Relaxed structures from a DFT study of these cases:
- an O vacancy with added F near the interface of Si4O5N2 on Si(001)
- an O vacancy near the interface of Si4O5N2 on Si(001)

They can include metastable forms and reference structures, such as a clean host or a free molecule. Learned potentials proposed many of the starting structures, and made any amorphous part.

A periodic cell (FH6N22O53Si154, charge -1), relaxed in r2SCAN:
236
Lattice="11.5491 0 0 0 11.5491 0 -0.5436 -0.5228 28.8671" pbc="T T T"
O 10.961 7.373 0.162
O 3.341 11.333 0.332
O 0.404 11.35 0.364
Si 10.316 11.442 0.526
Si 9.357 3.902 0.6
O 5.196 6.069 0.597
Si 4.617 7.582 0.637
Si 4.983 11.291 0.62
Si 2.222 3.618 0.658
Si 5.238 3.338 0.87
Si 9.516 7.5 1.003
Si 2.313 7.625 0.998
Si 1.88 11.376 1.123
Si 9.58 1.824 1.816
O 5.591 8.113 1.831
Si 1.816 5.572 2.025
Si 9.568 9.612 1.982
Si 5.505 1.488 2.143
Si 5.509 5.294 2.054
Si 1.858 1.862 2.215
Si 9.419 5.573 2.243
Si 5.565 9.701 2.288
Si 1.846 9.445 2.377
Si 7.603 1.743 3.268
Si 11.375 1.875 3.407
Si 7.424 5.637 3.427
Si 11.433 5.591 3.442
Si 7.635 9.672 3.405
Si 3.67 5.589 3.507
Si 11.364 9.472 3.515
Si 3.706 1.744 3.627
Si 3.712 9.581 3.737
Si 7.507 3.669 4.734
Si 7.509 7.63 4.718
Si 11.374 -0.087 4.781
Si 7.592 -0.047 4.824
Si 11.367 7.521 4.823
Si 3.706 3.704 4.91
Si 11.389 3.717 4.855
Si 3.708 7.531 4.879
Si 3.645 -0.087 5.046
Si 9.415 7.539 6.144
Si 9.485 -0.104 6.193
Si 1.751 3.686 6.234
Si 5.648 3.676 6.212
Si 9.422 3.704 6.161
Si 1.742 7.541 6.191
Si 5.646 7.558 6.19
Si 5.659 11.429 6.217
Si 1.671 -0.114 6.251
Si 9.414 5.628 7.541
Si 1.702 9.475 7.537
Si 9.438 9.48 7.514
Si 1.717 1.778 7.606
Si 5.62 1.765 7.588
Si 9.45 1.792 7.569
Si 1.738 5.628 7.575
Si 5.643 5.624 7.552
Si 5.61 9.482 7.55
Si 3.669 1.735 8.911
Si 7.526 1.745 8.939
Si 3.687 5.62 8.91
Si 7.524 5.617 8.948
Si 11.346 5.619 8.924
Si 3.639 9.481 8.868
Si 7.526 9.478 8.91
Si 11.348 9.473 8.905
Si 11.357 1.766 8.956
Si 3.661 3.657 10.242
Si -0.194 -0.178 10.311
Si 7.502 -0.177 10.319
Si -0.193 3.679 10.29
Si 7.5 3.664 10.271
Si -0.194 7.571 10.271
Si 3.639 7.578 10.25
Si 7.51 7.566 10.279
Si 3.637 11.361 10.277
Si 1.753 3.626 11.623
Si 9.414 3.613 11.609
Si 5.563 3.651 11.611
Si 5.556 7.631 11.608
Si 9.439 7.58 11.627
Si 1.741 -0.205 11.684
Si 5.536 -0.193 11.657
Si 9.433 -0.185 11.68
Si 1.724 7.531 11.652
Si 9.448 5.58 12.832
Si 5.487 5.653 12.83
Si 1.723 5.548 12.949
Si 1.718 1.721 13.047
Si 5.516 1.726 13.002
Si 9.412 1.728 13.049
Si 1.768 9.426 13.083
Si 5.575 9.49 13.112
Si 9.416 9.462 13.077
Si 7.465 5.717 14.012
Si -0.245 5.378 14.234
Si 3.649 5.629 14.306
Si -0.209 1.654 14.425
Si 7.431 1.678 14.353
Si 3.633 1.76 14.437
Si -0.19 9.371 14.406
Si 3.671 9.418 14.536
Si 7.513 9.588 14.511
Si 7.279 3.804 15.263
Si -0.178 7.295 15.514
Si 7.449 7.485 15.547
Si 3.55 3.756 15.739
Si -0.211 -0.278 15.804
Si 3.671 -0.145 15.832
Si 11.239 3.545 15.824
Si 3.668 7.421 15.878
Si 7.561 -0.039 16.039
Si 9.007 3.757 16.738
Si 9.395 6.963 16.695
Si 5.567 4.387 16.772
Si 5.718 6.736 16.934
Si 1.616 6.817 16.947
Si 1.694 0.104 17.076
H 1.675 1.603 17.056
Si 1.643 4.299 17.078
Si 5.518 -0.092 17.323
Si 9.62 -0.067 17.436
N 9.228 5.323 17.389
O 8.22 2.665 17.757
O 1.305 7.78 18.235
O 5.297 10.058 18.209
O 5.979 3.895 18.315
N 9.632 7.558 18.29
O 9.311 10.156 18.299
O 10.177 1.03 18.539
N 5.578 1.281 18.451
O 1.908 3.601 18.546
O 6.221 6.868 18.491
Si 6.824 2.538 18.608
Si 9.64 5.966 18.909
Si 9.285 8.875 19.287
Si 1.753 -0.188 19.437
O 11.076 5.426 19.438
O 3.38 8.578 19.537
N 3.491 -0.182 19.648
Si 4.363 9.868 19.56
Si 1.752 8.325 19.701
Si 4.46 1.239 19.821
Si 7.083 7.02 19.864
N 7.692 8.637 19.918
N 0.97 1.375 19.979
Si 1.828 2.927 20.035
Si 10.794 1.143 20.077
O 7.323 2.312 20.119
N 8.451 5.905 20.117
N 1.122 9.887 20.097
O 10.291 8.839 20.532
N 3.403 2.449 20.589
O 1.368 6.996 20.659
O 7.49 -0.315 20.751
Si 0.413 5.647 20.791
O 5.36 9.66 20.82
O 10.523 -0.201 20.882
O 10.088 2.368 20.905
H 6.11 6.786 20.933
O 1.235 4.203 20.951
Si 6.975 9.718 21.009
Si 6.991 1.157 21.235
N 5.311 1.113 21.366
Si -0.252 9.916 21.399
Si 9.012 5.627 21.717
N 10.745 5.845 22.029
Si 3.841 1.599 22.111
O 8.615 4.131 22.193
H 2.861 0.514 22.256
Si 9.209 2.629 22.254
O 7.936 1.627 22.462
O 7.344 9.269 22.542
O 8.116 6.678 22.569
Si 7.277 7.84 23.295
O 5.693 7.442 23.372
O 10.119 2.475 23.575
O 4.004 2.14 23.653
Si 11.007 6.163 23.705
H 1.238 4.64 23.782
O 10.931 7.738 24.117
N 0.903 5.439 24.304
O 3.292 8.132 24.307
H 7.112 4.458 24.352
O 9.685 5.568 24.46
O 0.116 0.689 24.618
O 2.661 0.078 24.714
Si 4.764 7.559 24.684
N 7.895 7.816 24.902
Si 3.752 1.231 25.003
Si 10.504 1.76 24.957
N 0.945 9.594 25.127
N 7.164 5.018 25.192
Si 1.204 -0.279 25.305
Si 8.442 6.153 25.314
Si 10.98 8.835 25.306
O 4.656 6.09 25.405
O 9.859 9.994 25.424
O 5.116 0.503 25.462
Si 2.248 8.561 25.484
O 9.266 0.993 25.669
N 5.438 8.684 25.806
O 11.003 2.909 25.973
Si 1.384 5.612 25.954
Si 7.12 8.898 26.02
N 7.339 10.619 26.041
O 1.813 7.153 26.147
O 3.148 2.136 26.187
Si 5.801 5.223 26.197
Si 8.969 11.067 26.258
O 2.551 4.616 26.477
O 3.016 9.412 26.623
Si 6.04 0.01 26.708
O 10.913 8.027 26.722
F 1.134 0.099 26.848
N 5.179 3.766 26.863
N 8.924 6.235 26.942
N 0.045 5.347 27.013
Si 3.48 3.44 27.092
Si 4.51 9.161 27.154
O 6.601 1.356 27.43
Si -0.359 3.711 27.354
O 6.347 6.124 27.44
Si 10.511 6.617 27.416
O 7.51 8.457 27.544
Si 7.688 6.876 27.947
N 5.14 10.605 27.873
O 9.273 11.032 27.855
Si 6.144 2.827 27.99
O 0.785 2.929 28.177
O 4.421 7.954 28.216
O 9.95 3.66 28.36
O 7.482 3.553 28.532
H 1.259 7.346 28.507
N 3.238 3.079 28.785

A periodic cell (FH6N22O53Si154, charge -1), relaxed in r2SCAN:
236
Lattice="11.5491 0 0 0 11.5491 0 -0.5436 -0.5228 28.8671" pbc="T T T"
O 10.964 7.365 0.216
O 0.417 11.38 0.312
O 3.325 11.352 0.316
Si 10.323 11.444 0.513
Si 2.215 3.609 0.631
Si 9.347 3.915 0.634
O 5.185 6.065 0.598
Si 4.61 7.579 0.636
Si 4.97 11.291 0.612
Si 5.245 3.336 0.866
Si 9.503 7.498 1.02
Si 2.307 7.623 1.001
Si 1.87 11.381 1.119
Si 9.579 1.822 1.816
O 5.59 8.115 1.824
Si 1.797 5.564 2.009
Si 9.564 9.62 1.98
Si 5.502 1.484 2.138
Si 5.493 5.292 2.056
Si 1.846 1.866 2.209
Si 9.377 5.58 2.274
Si 5.551 9.702 2.281
Si 1.833 9.448 2.37
Si 7.597 1.743 3.266
Si 11.369 1.876 3.409
Si 7.39 5.647 3.449
Si 11.416 5.59 3.435
Si 7.624 9.683 3.398
Si 3.648 5.586 3.5
Si 11.355 9.476 3.515
Si 3.699 1.747 3.618
Si 3.7 9.584 3.73
Si 7.496 3.668 4.736
Si 7.494 7.645 4.722
Si 11.37 -0.085 4.782
Si 7.585 -0.042 4.825
Si 11.359 7.521 4.817
Si 3.697 3.704 4.906
Si 11.381 3.72 4.854
Si 3.695 7.533 4.87
Si 3.637 -0.083 5.04
Si 9.406 7.543 6.139
Si 9.48 -0.102 6.192
Si 1.744 3.687 6.23
Si 5.638 3.676 6.211
Si 9.414 3.705 6.159
Si 1.733 7.545 6.185
Si 5.631 7.567 6.187
Si 5.65 11.434 6.215
Si 1.668 -0.111 6.251
Si 5.637 5.629 7.544
Si 9.408 5.631 7.535
Si 1.698 9.477 7.534
Si 5.601 9.487 7.55
Si 9.435 9.482 7.512
Si 1.713 1.782 7.606
Si 5.613 1.767 7.588
Si 9.447 1.794 7.569
Si 1.732 5.632 7.566
Si 3.665 1.739 8.912
Si 7.523 1.746 8.937
Si 3.681 5.627 8.898
Si 7.519 5.62 8.94
Si 11.342 5.623 8.917
Si 3.632 9.484 8.868
Si 7.521 9.478 8.906
Si 11.345 9.475 8.903
Si 11.354 1.769 8.956
Si 3.658 3.67 10.232
Si 3.637 7.578 10.246
Si -0.194 -0.176 10.31
Si 3.635 -0.186 10.276
Si 7.501 -0.177 10.315
Si -0.194 3.686 10.285
Si 7.499 3.668 10.264
Si -0.194 7.571 10.268
Si 7.508 7.566 10.275
Si 1.756 3.635 11.617
Si 9.414 3.623 11.603
Si 5.559 3.666 11.599
Si 1.725 7.528 11.649
Si 5.554 7.628 11.604
Si 9.439 7.58 11.623
Si 1.742 -0.204 11.684
Si 5.536 -0.193 11.653
Si 9.432 -0.184 11.677
Si 9.451 5.584 12.836
Si 5.5 5.657 12.838
Si 1.722 1.73 13.036
Si 5.503 1.74 12.977
Si 9.409 1.736 13.036
Si 1.731 5.549 12.955
Si 1.772 9.421 13.079
Si 5.578 9.484 13.105
Si 9.417 9.46 13.071
Si 7.477 5.737 14.03
Si -0.24 5.38 14.237
Si 7.413 1.717 14.318
Si 3.663 5.624 14.311
Si -0.206 1.664 14.405
Si 3.635 1.759 14.43
Si -0.185 9.366 14.399
Si 3.677 9.404 14.533
Si 7.514 9.589 14.503
Si 7.29 3.822 15.276
Si -0.152 7.293 15.522
Si 7.489 7.499 15.578
Si 3.567 3.747 15.743
Si -0.212 -0.267 15.774
Si 3.667 -0.156 15.819
Si 11.241 3.541 15.822
Si 3.703 7.41 15.889
Si 7.523 -0.001 15.971
Si 9.441 6.964 16.734
Si 9.015 3.761 16.759
Si 5.579 4.386 16.791
Si 1.651 6.771 16.936
Si 5.763 6.739 16.965
Si 1.69 0.076 17.064
H 1.686 1.573 17.078
Si 1.653 4.262 17.078
Si 5.512 -0.111 17.31
Si 9.552 -0.079 17.324
N 9.258 5.322 17.419
O 8.234 2.657 17.774
O 9.072 10.045 17.929
O 5.281 10.028 18.181
O 5.98 3.864 18.326
N 9.716 7.546 18.336
O 1.354 7.689 18.253
N 5.582 1.244 18.461
O 1.896 3.556 18.548
O 6.294 6.882 18.514
O 10.116 0.864 18.567
Si 6.83 2.511 18.619
Si 9.687 5.953 18.945
Si 9.355 8.993 19.172
Si 1.742 -0.249 19.419
O 11.109 5.378 19.47
O 3.389 8.548 19.593
Si 4.386 9.828 19.559
N 3.479 -0.243 19.666
Si 1.777 8.229 19.722
Si 4.459 1.187 19.828
Si 7.175 7.034 19.883
N 7.821 8.638 19.945
N 0.951 1.309 19.951
Si 1.82 2.866 20.031
N 1.052 9.79 20.021
Si 10.778 1.069 20.076
O 7.333 2.292 20.129
N 8.5 5.88 20.151
N 3.397 2.393 20.582
O 1.429 6.898 20.671
Si 10.934 9.694 20.722
O 7.529 -0.326 20.763
Si 0.437 5.58 20.834
O 5.426 9.631 20.78
O 10.535 -0.26 20.931
O 10.09 2.288 20.913
H 6.184 6.842 20.945
O 1.239 4.12 20.973
Si 7.04 9.697 21.014
Si 7.01 1.138 21.248
N 5.327 1.087 21.366
Si 9.048 5.582 21.758
O 10.799 8.715 21.907
Si 3.862 1.576 22.115
N 10.78 5.764 22.075
H 2.925 0.467 22.25
O 8.671 4.07 22.222
Si 9.25 2.565 22.288
O 7.948 1.598 22.487
O 8.115 6.613 22.599
O 7.347 9.236 22.551
F 0.869 -0.378 22.897
Si 7.289 7.803 23.297
O 5.697 7.419 23.374
O 10.206 2.332 23.577
O 3.995 2.136 23.653
H 1.278 4.596 23.827
Si 11.015 6.103 23.751
N 0.918 5.388 24.342
O 10.921 7.608 24.34
O 3.298 8.135 24.304
Si 1.14 -0.391 24.448
H 7.157 4.404 24.407
O 9.669 5.48 24.455
O 2.673 0.042 24.669
Si 4.767 7.545 24.683
N 7.889 7.787 24.91
Si 3.728 1.212 24.997
O 0.182 0.741 25.08
Si 10.483 1.767 25.062
N 0.933 9.584 25.068
N 7.182 4.997 25.225
Si 8.466 6.131 25.322
O 4.666 6.08 25.415
Si 10.985 8.82 25.389
O 9.851 9.975 25.426
O 5.089 0.485 25.466
Si 2.25 8.58 25.475
O 9.208 0.98 25.668
N 5.429 8.671 25.808
O 10.812 3.008 26.031
Si 1.402 5.624 25.976
Si 7.112 8.877 26.017
N 7.323 10.599 26.035
O 1.816 7.172 26.144
O 3.123 2.122 26.178
Si 5.81 5.212 26.207
Si 8.949 11.046 26.255
O 2.568 4.626 26.502
O 3.005 9.425 26.622
Si 6.026 -0.009 26.702
N 5.182 3.749 26.862
N 8.968 6.272 26.945
O 10.962 8.125 26.869
N 0.069 5.393 27.05
Si 3.482 3.423 27.085
Si 4.495 9.152 27.149
O 6.585 1.334 27.428
Si -0.381 3.771 27.398
O 6.37 6.104 27.455
Si 10.542 6.668 27.463
O 7.5 8.453 27.548
Si 7.706 6.877 27.946
N 5.131 10.59 27.874
O 9.256 11.022 27.852
Si 6.157 2.814 27.983
O 0.79 2.925 28.129
O 4.402 7.941 28.207
O 7.526 3.515 28.484
O 10.015 3.764 28.507
H 1.267 7.356 28.507
N 3.241 3.058 28.778

A periodic cell (FH6N22O53Si154, net moment 1 μB), relaxed in r2SCAN:
236
Lattice="11.5491 0 0 0 11.5491 0 -0.5436 -0.5228 28.8671" pbc="T T T"
O 10.945 7.368 0.18
O 3.324 11.349 0.289
O 0.442 11.372 0.264
Si 10.348 11.448 0.516
Si 9.334 3.894 0.63
O 5.174 6.057 0.583
Si 4.593 7.567 0.636
Si 4.964 11.294 0.638
Si 2.214 3.597 0.664
Si 5.236 3.328 0.879
Si 9.499 7.497 1.036
Si 2.296 7.614 1.017
Si 1.877 11.375 1.118
Si 9.58 1.812 1.814
O 5.606 8.121 1.781
Si 1.797 5.553 2.023
Si 9.571 9.625 1.977
Si 5.504 1.481 2.148
Si 5.496 5.29 2.051
Si 1.848 1.853 2.221
Si 9.393 5.566 2.264
Si 5.559 9.694 2.283
Si 1.836 9.447 2.377
Si 7.602 1.74 3.264
Si 11.368 1.869 3.411
Si 7.399 5.641 3.437
Si 11.419 5.584 3.443
Si 7.631 9.678 3.397
Si 3.656 5.58 3.502
Si 11.358 9.473 3.52
Si 3.702 1.743 3.628
Si 3.709 9.575 3.731
Si 7.495 3.667 4.736
Si 7.505 7.636 4.722
Si 7.592 -0.046 4.825
Si 11.362 7.517 4.825
Si 11.373 11.46 4.789
Si 3.7 3.702 4.912
Si 11.381 3.714 4.859
Si 3.699 7.526 4.877
Si 3.649 11.457 5.043
Si 9.411 7.538 6.145
Si 9.483 -0.106 6.195
Si 1.746 3.687 6.234
Si 5.642 3.68 6.215
Si 9.414 3.704 6.16
Si 1.738 7.541 6.192
Si 5.64 7.562 6.188
Si 5.66 11.43 6.218
Si 1.676 11.432 6.251
Si 5.638 5.628 7.547
Si 9.416 5.628 7.536
Si 1.706 9.474 7.536
Si 5.609 9.485 7.548
Si 9.439 9.48 7.51
Si 1.72 1.779 7.603
Si 5.618 1.768 7.585
Si 9.45 1.794 7.564
Si 1.737 5.628 7.572
Si 3.67 1.739 8.91
Si 7.528 1.748 8.932
Si 11.357 1.768 8.949
Si 3.687 5.626 8.91
Si 7.525 5.621 8.94
Si 11.347 5.62 8.921
Si 3.641 9.483 8.87
Si 7.529 9.481 8.904
Si 11.35 9.475 8.901
Si 3.667 3.661 10.242
Si -0.191 -0.173 10.305
Si 3.642 -0.184 10.276
Si 7.506 -0.173 10.312
Si -0.185 3.681 10.286
Si 7.505 3.667 10.264
Si -0.189 7.573 10.267
Si 3.644 7.581 10.252
Si 7.516 7.569 10.272
Si 5.544 -0.187 11.648
Si 1.759 3.63 11.62
Si 9.42 3.619 11.601
Si 5.574 3.658 11.605
Si 1.731 7.536 11.645
Si 5.566 7.635 11.6
Si 9.445 7.585 11.617
Si 1.744 -0.198 11.676
Si 9.437 -0.178 11.671
Si 9.457 5.587 12.825
Si 5.504 5.66 12.824
Si 1.735 5.556 12.942
Si 1.728 1.725 13.042
Si 5.529 1.732 12.992
Si 9.419 1.733 13.04
Si 1.777 9.434 13.068
Si 5.588 9.497 13.099
Si 9.421 9.468 13.065
Si 7.479 5.725 14.014
Si -0.234 5.39 14.225
Si 3.666 5.635 14.295
Si -0.204 1.67 14.418
Si 7.443 1.691 14.35
Si 3.649 1.775 14.425
Si -0.181 9.376 14.388
Si 3.683 9.424 14.519
Si 7.524 9.586 14.505
Si 7.291 3.813 15.267
Si -0.169 7.31 15.505
Si 7.46 7.493 15.556
Si 3.575 3.765 15.731
Si -0.215 -0.275 15.789
Si 3.706 -0.137 15.81
Si -0.293 3.563 15.816
Si 3.689 7.434 15.86
Si 7.572 -0.04 16.025
Si 9.029 3.776 16.726
Si 9.413 6.979 16.692
Si 5.585 4.394 16.778
Si 5.725 6.737 16.93
Si 1.64 6.825 16.903
Si 1.714 0.139 17.012
Si 1.666 4.326 17.046
H 1.691 1.636 17.057
Si 5.544 -0.079 17.31
Si 9.621 -0.056 17.413
N 9.238 5.342 17.397
O 8.261 2.685 17.774
O 1.335 7.787 18.22
O 5.323 10.084 18.235
O 6.004 3.908 18.334
N 9.655 7.573 18.315
O 9.356 10.207 18.382
O 10.204 1.054 18.524
N 5.61 1.295 18.455
O 1.944 3.665 18.544
O 6.211 6.877 18.507
Si 6.859 2.557 18.602
Si 9.642 5.969 18.91
Si 1.804 -0.096 19.344
Si 9.229 8.874 19.268
O 11.083 5.444 19.452
O 3.387 8.627 19.574
Si 4.389 9.907 19.571
N 3.509 -0.145 19.664
Si 1.786 8.316 19.663
Si 4.5 1.275 19.809
Si 7.067 7 19.872
N 7.676 8.629 19.942
Si 10.834 1.263 20.013
N 1.008 1.439 19.954
Si 1.88 2.998 20.019
N 1.135 9.928 20.03
O 7.363 2.31 20.119
N 8.459 5.906 20.129
N 3.443 2.492 20.585
O 10.234 8.901 20.581
O 1.344 7.061 20.677
O 7.518 -0.323 20.781
Si 0.418 5.674 20.796
O 10.575 -0.077 20.895
O 10.123 2.437 20.889
O 5.358 9.691 20.852
O 1.278 4.256 20.961
H 6.11 6.768 20.956
Si 6.972 9.72 21.037
Si -0.264 10.04 20.989
Si 7.021 1.163 21.232
N 5.339 1.135 21.368
Si 9.018 5.636 21.726
N 10.755 5.868 22.037
Si 3.874 1.641 22.094
H 2.87 0.572 22.228
O 8.652 4.139 22.24
Si 9.242 2.64 22.251
O 7.984 1.626 22.455
F 0.136 9.902 22.528
O 8.121 6.68 22.58
O 7.351 9.263 22.562
Si 7.272 7.831 23.313
O 5.686 7.439 23.374
O 10.197 2.4 23.543
O 4.014 2.154 23.651
H 1.394 4.826 23.718
Si 11.002 6.165 23.719
O 10.911 7.764 24.091
H 7.107 4.455 24.34
N 0.895 5.459 24.329
O 3.272 8.1 24.321
O 9.692 5.578 24.483
O 2.689 0.054 24.622
Si 4.763 7.533 24.694
O 0.139 0.706 24.827
Si 1.217 -0.413 24.859
N 7.89 7.804 24.917
Si 3.783 1.247 24.995
Si 10.446 1.792 25.001
N 0.934 9.548 25.146
N 7.159 5.001 25.189
Si 8.43 6.137 25.338
Si 10.918 8.796 25.331
O 4.649 6.06 25.392
O 9.864 10.008 25.393
O 5.099 0.462 25.452
Si 2.273 8.509 25.536
O 9.216 0.971 25.621
N 5.415 8.668 25.809
O 10.916 2.933 26.005
Si 1.379 5.589 25.984
Si 7.096 8.872 26.039
N 7.322 10.592 26.038
O 3.107 2.083 26.18
Si 5.791 5.19 26.199
O 1.821 7.132 26.208
Si 8.94 11.052 26.259
O 2.543 4.572 26.449
O 3.007 9.447 26.61
Si 6.028 -0.015 26.72
O 10.906 8.005 26.729
N 5.165 3.724 26.838
N 0.038 5.338 27.027
N 8.913 6.224 26.958
Si 3.468 3.402 27.098
Si 4.499 9.152 27.172
O 6.591 1.339 27.404
Si -0.371 3.711 27.403
O 6.338 6.099 27.431
Si 10.494 6.594 27.451
O 7.485 8.433 27.556
O 9.291 11.03 27.83
N 5.13 10.59 27.876
Si 6.141 2.807 27.997
Si 7.669 6.852 27.979
O 0.796 2.892 28.145
O 4.36 7.917 28.179
O 9.967 3.688 28.427
O 7.502 3.526 28.483
H 1.242 7.342 28.525
N 3.233 3.048 28.775

A periodic cell (FH6N22O53Si154, net moment 1 μB), relaxed in r2SCAN:
236
Lattice="11.5491 0 0 0 11.5491 0 -0.5436 -0.5228 28.8671" pbc="T T T"
O 10.959 7.405 0.205
O 0.426 11.383 0.313
O 3.336 11.361 0.323
Si 10.333 11.456 0.51
Si 2.216 3.619 0.631
Si 9.347 3.933 0.641
O 5.194 6.078 0.598
Si 4.614 7.59 0.641
Si 4.979 11.307 0.626
Si 5.246 3.351 0.867
Si 9.503 7.514 1.028
Si 2.31 7.632 1.002
Si 1.879 11.388 1.122
Si 9.582 1.833 1.812
O 5.593 8.124 1.83
Si 1.8 5.572 2.008
Si 9.566 9.635 1.983
Si 5.506 1.502 2.143
Si 5.498 5.304 2.057
Si 1.85 1.874 2.207
Si 9.383 5.594 2.28
Si 5.557 9.71 2.289
Si 1.839 9.455 2.373
Si 7.603 1.75 3.266
Si 11.372 1.881 3.406
Si 11.422 5.595 3.438
Si 7.628 9.689 3.404
Si 3.651 5.592 3.499
Si 7.394 5.655 3.452
Si 11.36 9.479 3.514
Si 3.701 1.755 3.619
Si 3.704 9.588 3.734
Si 7.501 3.673 4.736
Si 7.498 7.649 4.726
Si 11.373 -0.081 4.778
Si 7.588 -0.035 4.825
Si 11.364 7.524 4.818
Si 3.701 3.71 4.906
Si 11.385 3.723 4.853
Si 3.699 7.535 4.872
Si 3.641 -0.078 5.038
Si 9.411 7.542 6.139
Si 1.67 -0.111 6.246
Si 9.484 -0.101 6.189
Si 1.747 3.687 6.229
Si 5.642 3.677 6.21
Si 9.419 3.705 6.158
Si 1.738 7.542 6.186
Si 5.634 7.566 6.188
Si 5.653 11.434 6.213
Si 5.641 5.627 7.545
Si 9.414 5.63 7.535
Si 1.701 9.476 7.53
Si 5.604 9.487 7.547
Si 9.439 9.481 7.508
Si 1.716 1.778 7.601
Si 5.615 1.766 7.585
Si 9.451 1.792 7.564
Si 1.737 5.628 7.569
Si 3.666 1.73 8.906
Si 7.526 1.74 8.93
Si 11.357 1.762 8.95
Si 3.686 5.618 8.903
Si 7.524 5.614 8.94
Si 11.346 5.617 8.917
Si 3.636 9.479 8.863
Si 7.526 9.474 8.9
Si 11.349 9.47 8.897
Si 3.662 3.652 10.232
Si 3.641 7.575 10.243
Si -0.191 -0.184 10.302
Si 7.505 -0.182 10.308
Si -0.19 3.675 10.281
Si 7.503 3.658 10.259
Si -0.19 7.566 10.264
Si 7.513 7.562 10.269
Si 3.638 11.355 10.271
Si 5.54 -0.204 11.644
Si 1.757 3.617 11.613
Si 5.567 3.641 11.596
Si 9.418 3.606 11.598
Si 1.728 7.522 11.646
Si 5.561 7.622 11.597
Si 9.443 7.571 11.617
Si 9.436 -0.195 11.668
Si 1.743 11.333 11.676
Si 5.494 5.64 12.814
Si 9.453 5.571 12.822
Si 1.733 5.536 12.939
Si 1.726 1.709 13.035
Si 5.522 1.716 12.984
Si 9.418 1.717 13.034
Si 1.772 9.416 13.077
Si 5.584 9.479 13.099
Si 9.419 9.452 13.065
Si 7.469 5.7 13.998
Si -0.236 5.362 14.217
Si 7.437 1.67 14.333
Si 3.663 5.609 14.292
Si -0.203 1.643 14.409
Si 3.644 1.75 14.42
Si -0.189 9.354 14.397
Si 3.682 9.402 14.522
Si 7.521 9.567 14.502
Si 7.293 3.788 15.253
Si -0.177 7.275 15.504
Si 7.448 7.462 15.539
Si 3.573 3.738 15.729
Si 3.7 -0.159 15.812
Si -0.293 3.53 15.809
Si -0.214 11.259 15.794
Si 3.687 7.404 15.858
Si 7.562 -0.046 16.014
Si 9.027 3.726 16.721
Si 9.392 6.912 16.669
Si 5.59 4.36 16.77
Si 5.724 6.706 16.932
Si 1.634 6.792 16.904
Si 1.713 0.109 17.025
H 1.695 1.607 17.043
Si 1.664 4.286 17.056
Si 5.538 -0.097 17.316
Si 9.606 -0.069 17.41
N 9.236 5.285 17.395
O 8.256 2.624 17.745
O 1.341 7.756 18.211
O 5.324 10.057 18.218
O 6.022 3.876 18.315
N 9.603 7.526 18.268
O 9.272 10.154 18.286
N 5.605 1.271 18.453
O 1.935 3.616 18.542
O 6.213 6.824 18.5
O 10.19 0.976 18.57
Si 6.863 2.517 18.602
Si 9.628 5.938 18.912
Si 9.175 8.838 19.2
Si 1.807 -0.135 19.363
O 11.078 5.441 19.454
O 3.406 8.59 19.546
Si 4.396 9.88 19.564
N 3.514 -0.175 19.651
Si 1.805 8.277 19.66
Si 4.498 1.251 19.824
Si 7.058 6.965 19.881
N 7.644 8.603 19.915
N 1.007 1.391 19.955
Si 1.872 2.957 20.03
N 1.149 9.882 20.018
Si 10.839 1.186 20.062
O 7.379 2.282 20.11
N 8.456 5.881 20.138
O 10.218 8.848 20.45
N 3.438 2.462 20.587
O 1.365 7.02 20.661
O 7.524 -0.342 20.766
Si 0.413 5.653 20.809
O 5.36 9.678 20.846
O 10.613 -0.163 20.943
O 10.134 2.363 20.925
O 1.256 4.219 20.95
H 6.088 6.734 20.951
Si 6.975 9.701 21.029
Si -0.27 9.928 20.963
Si 7.035 1.145 21.238
N 5.35 1.125 21.364
Si 9.025 5.613 21.747
Si 3.883 1.616 22.118
N 10.76 5.875 22.052
H 2.9 0.527 22.229
O 8.688 4.103 22.236
Si 9.273 2.599 22.301
F 0.046 9.503 22.442
O 7.992 1.602 22.464
O 7.37 9.242 22.543
O 8.099 6.656 22.572
Si 7.269 7.819 23.316
O 5.678 7.458 23.374
O 10.228 2.36 23.582
O 4.016 2.152 23.655
Si 11.006 6.163 23.75
H 1.257 4.656 23.824
O 10.894 7.72 24.206
N 0.907 5.454 24.338
O 3.291 8.171 24.319
Si 1.156 -0.343 24.413
H 7.151 4.417 24.403
O 9.671 5.546 24.456
O 2.712 0.046 24.682
Si 4.756 7.574 24.698
N 7.885 7.807 24.915
Si 3.748 1.232 25.009
O 0.216 0.8 25.105
Si 10.496 1.798 25.078
N 0.941 9.625 25.098
N 7.172 5.02 25.213
Si 8.451 6.151 25.338
O 4.661 6.1 25.409
Si 10.988 8.858 25.363
O 9.848 10.006 25.391
O 5.116 0.522 25.477
Si 2.252 8.619 25.503
O 9.216 1 25.654
N 5.431 8.693 25.818
O 10.791 3.052 26.035
Si 1.401 5.654 25.987
Si 7.112 8.9 26.032
N 7.331 10.618 26.04
O 3.125 2.147 26.172
Si 5.802 5.229 26.206
O 1.814 7.201 26.153
Si 8.958 11.069 26.25
O 2.565 4.645 26.488
O 3.013 9.452 26.648
Si 6.04 0.016 26.719
O 10.938 8.105 26.802
N 5.183 3.766 26.86
N 8.954 6.27 26.955
Si 3.481 3.444 27.086
N 0.069 5.411 27.054
Si 4.505 9.175 27.168
O 6.605 1.357 27.44
Si -0.38 3.791 27.411
O 6.362 6.128 27.445
Si 10.53 6.674 27.46
O 7.509 8.466 27.555
O 9.282 11.03 27.84
N 5.146 10.612 27.886
Si 6.163 2.837 27.989
Si 7.696 6.887 27.96
O 0.794 2.937 28.123
O 4.415 7.957 28.215
O 7.53 3.546 28.485
O 10.022 3.789 28.523
H 1.267 7.367 28.509
N 3.243 3.076 28.776
